## MnGa2WO8 (Cmmm)
r²SCAN + spin-orbit coupling results
magnetocrystalline anisotropy coefficient: 0.046 MJ/m³
magnetic anisotropy ΔE: 0.035 meV per magnetic atom

## In2CuAgSe4 (I-4)
HSE06 + spin-orbit coupling results
a-axis Seebeck coefficient α_a (undoped, T = 600 K): -499 uV/K
a-axis Seebeck coefficient α_a (undoped, T = 900 K): -324 uV/K
intrinsic S_cc(600 K): -480 uV/K
intrinsic S_cc(900 K): -310 uV/K

## HgCe3K3Se8 (C2/m)
r²SCAN+rVV10 results
electric field gradient V_zz at Hg: -38.1 ×10²¹ V/m²
Hg-site field-gradient asymmetry parameter: 0.18
magnitude of the Hg quadrupole coupling constant: 357 MHz
highest pure quadrupole resonance frequency of mercury: 179 MHz

## α-ZnP2, hole transport
HSE06 + spin-orbit coupling results
(PF/τ)_max (600 K): 36 ×10¹⁰ W/(m K² s)
(PF/τ)_max (900 K): 46 ×10¹⁰ W/(m K² s)

## Sr3BiN (110) [Pm-3m]/InGaSb2 (100) [P-4m2] [zincblende (110)]
r²SCAN+rVV10 with HSE06 band edges results
remark: this method missed its lab check
valence band offset (Sr3BiN relative to InGaSb2): -0.03 eV

## AlTa3C2 (P63/mmc)
r²SCAN + spin-orbit coupling results
remark: The undoped crystal's own electrons and holes change the coefficient by 10 μV/K or more up to 10²⁰ per cm³ at 300 K, up to 10²¹ at 600 K and up to 10²¹ at 900 K, and the second set's often at heavier doping and lower temperature too. Those values, of which some even have their sign reversed, hang on the overlap, and on giving electrons and holes the same relaxation time. r2SCAN can close a real gap. HSE06 gives these bands no gap
Seebeck coefficient S (undoped, DOS scattering, 300 K): -5 uV/K
Seebeck coefficient S (undoped, DOS scattering, 900 K): -8 uV/K

## OsYPO (P4/nmm), 189Os Mössbauer effect
r²SCAN results
Os Mössbauer quadrupole coupling constant e²qQ: 16.57 mm/s
electric field gradient V_zz at Os: 23.3 ×10²¹ V/m²
Os-site field-gradient asymmetry parameter: 0.00

## Pt2MgSc2La (P-3m1)
r²SCAN results
electric field gradient V_zz at Pt: 22.7 ×10²¹ V/m²
Pt-site field-gradient asymmetry parameter: 0.00

## SnMgBi2O6 (R3)
r²SCAN results
rms displacement of O along c at 298 K: 0.086 angstrom
O RMS displacement ⊥ c at 298 K: 0.089 angstrom

## monoclinic ZrO2, Ga_Zr–Ga_Zr
r²SCAN results
metastable acceptor level (0/-1) above E_v: 1.10 eV
metastable double acceptor level (-1/-2) above E_v: 0.44 eV

## IrWP (Pnma), 193Ir Mössbauer effect
r²SCAN results
Mössbauer quadrupole splitting of iridium: 1.59 mm/s
electric field gradient V_zz at Ir: 9.48 ×10²¹ V/m²
Ir-site field-gradient asymmetry parameter: 0.75

## ZrTe3 (P21/m)
r²SCAN + spin-orbit coupling results
remark: The undoped crystal's own electrons and holes change the coefficient by 10 μV/K or more up to 10²¹ per cm³ at 300 K, up to 10²¹ at 600 K and up to 10²¹ at 900 K, and the second set's often at heavier doping and lower temperature too. Those values, of which some even have their sign reversed, hang on the overlap, and on giving electrons and holes the same relaxation time. r2SCAN can close a real gap. HSE06 gives these bands no gap
Seebeck coeff. (intrinsic, 3rd most conductive direction, 900 K): -2 uV/K

## MnTe (Pnma)
r²SCAN + spin-orbit coupling results
m_orb(Mn) for M ∥ c: 0.036 μ_B
μ_orb of Mn (spins ∥ b): 0.027 μ_B

## bismuth diselenide (100) [C2/m]/indium arsenide (110) [F-43m]
r²SCAN+rVV10 with HSE06 band edges results
valence band offset (BiSe2 relative to InAs): 0.01 eV
conduction band offset (BiSe2 relative to InAs): 0.44 eV

## Pd2IrCa8 (C2/m)
r²SCAN results
electric field gradient V_zz at Ir: -8.90 ×10²¹ V/m²
Ir-site field-gradient asymmetry parameter: 0.34
magnitude of the Ir quadrupole coupling constant: 176 MHz
highest pure quadrupole resonance frequency of iridium: 89.5 MHz

## α-quartz SiO2, N_O–F_O
HSE06 results
pairing energy for F_O^{-1} + N_O^{-1} -> (F_O-N_O)^{-2} (> 0 is attractive): -0.65 eV

## Ba6PdP2 (C2/m)
r²SCAN+rVV10 results
net magnetic moment μ: 0.00 μB/atom

## Ba5Sb2OSe (P4/mmm), electrons
HSE06 + spin-orbit coupling results
Seebeck coefficient at 900 K and a carrier concentration of 1e+18 cm⁻³: -500 uV/K
Seebeck coefficient at 900 K and a carrier concentration of 1e+19 cm⁻³: -316 uV/K
Seebeck coefficient at 900 K and a carrier concentration of 1e+20 cm⁻³: -157 uV/K
Seebeck coefficient at 900 K and a carrier concentration of 1e+21 cm⁻³: -100 uV/K

## Sc3SiN (Cmcm)
r²SCAN results
net magnetic moment μ: 0.00 μB/atom

## PtOF2 (Pca21), F_O, in equilibrium with the phases into which the crystal would decompose
r²SCAN+rVV10 with HSE06 band edges results
formation energy E_f of the defect with charge +1 for a Fermi level at the top of the valence band: -0.16 eV

## IrYLa2Ca (P4/mmm)
r²SCAN results
magnitude of the Ir quadrupole coupling constant: 512 MHz
highest pure quadrupole resonance frequency of iridium: 256 MHz

## Ir4FeY2P3 (P-4m2)
r²SCAN + spin-orbit coupling results
m_orb(Y) for M ∥ c: -0.008 μ_B
m_orb(Fe) for M ∥ c: 0.096 μ_B

## Zr2Cr3Ir (Cmcm)
r²SCAN results
electric field gradient V_zz at Ir: -11.6 ×10²¹ V/m²
Ir-site field-gradient asymmetry parameter: 0.90

## Heusler alloy TiRu2Ge, electrons as charge carriers
HSE06 + spin-orbit coupling results
Seebeck coefficient at 600 K and a carrier concentration of 1e+18 cm⁻³: -670 uV/K
Seebeck coefficient at 600 K and a carrier concentration of 1e+19 cm⁻³: -503 uV/K
Seebeck coefficient at 600 K and a carrier concentration of 1e+20 cm⁻³: -320 uV/K
Seebeck coefficient at 600 K and a carrier concentration of 1e+21 cm⁻³: -190 uV/K

## PtSc2Si2 (C2/m)
r²SCAN results
spin stiffness D: 512 meV Å²
magnetic exchange stiffness (A_ex): 1.2 pJ/m

## Ga3IrTi2 (P63/mmc)
r²SCAN results
electric field gradient V_zz at Ir: 7.57 ×10²¹ V/m²
Ir-site field-gradient asymmetry parameter: 0.06

## Gd5Pt2In4 (Pbam)
r²SCAN results
electric field gradient V_zz at Pt: 37.0 ×10²¹ V/m²
Pt-site field-gradient asymmetry parameter: 0.45

## Ca3Pb (Pm-3m)
HSE06 + spin-orbit coupling results
S (undoped, 300 K): -19 uV/K
S (undoped, 600 K): -40 uV/K
S (undoped, 900 K): -58 uV/K

## ZnAu2Y3 (P4/mmm)
r²SCAN results
electric field gradient V_zz at Au: -3.62 ×10²¹ V/m²
Au-site field-gradient asymmetry parameter: 0.00
magnitude of the Au quadrupole coupling constant: 47.9 MHz
highest pure quadrupole resonance frequency of gold: 24.0 MHz

## L10 AuAg
r²SCAN results
electric field gradient V_zz at Au: 5.87 ×10²¹ V/m²
Au-site field-gradient asymmetry parameter: 0.00
magnitude of the Au quadrupole coupling constant: 77.7 MHz
highest pure quadrupole resonance frequency of gold: 38.8 MHz

## Hf3O3N2 (Cm), V_O, site 2a at 0.81 0 0.32
r²SCAN with HSE06 band edges results
remark: further charges may be stable
double donor level (+2/+1) above E_v: 2.09 eV
double donor level (+2/+1) below E_c: 2.34 eV
donor level (+1/0) above E_v: 2.80 eV
donor level (+1/0) below E_c: 1.62 eV

## MnAsTe4 (P2/m)
r²SCAN + spin-orbit coupling results
μ_orb of Mn (spins ∥ [1 0 0.62]): 0.074 μ_B
μ_orb of As (spins ∥ [1 0 0.62]): -0.003 μ_B
μ_orb of As (spins ∥ b): -0.002 μ_B